Task: estimate the v2-sregTM result for a film, in (100) orientation, of scandium hafnium nitride (Sc5HfN4) (~13 Å thick, indexed on the ordered crystal's axes, outermost Sc replaced by Bi).
Answer: electron work function 3.83 eV

Task: estimate the HSE06 result for a (110) film of WCu4Al3 (about 8 Å thick, with Pt for the outermost Al).
Answer: electron work function 4.71 eV